Simulation summary

HSE06 run on NaSi₂N₃ (Cmc2₁) finished: theoretical Eg (direct) = 5.83 eV
r2SCANh run on CaSn(BO₃)₂ (R-3) finished: theoretical Eg (direct) = 6.14 eV, density = 4.20 g cm⁻³, decomposition energy (negative if stable) = -16 meV per atom; vs expt.: density 4.2 g/cm³ (nordenskioldine, dolomite type, measured specific gravity)
HSE06 run on BaFeN₂ (Cmce) finished: theoretical Eg (direct) = 1.75 eV
HSE06 run on Cu₂HgSiTeS₃ (Cm) finished: theoretical Eg (direct) = 1.34 eV, density = 5.58 g cm⁻³, decomposition energy (negative if stable) = 82 meV per atom
HSE06 run on DyPaO4 (I41/amd) (remark: 4f levels left out) finished: theoretical Eg (direct) = 4.68 eV
HSE06 run on RuMo₂Se₄ (P1) finished: theoretical Eg (direct) = 0.89 eV; vs expt.: RuMo2Se4 (Chevrel phase, R-3): band gap 1.3 eV
HSE06 run on CsPO2S (P-1) finished: theoretical Eg (direct) = 5.57 eV
r2SCAN+rVV10 run on Mg(SH)Cl (P6₃mc) finished: theoretical Eg (direct) = 4.14 eV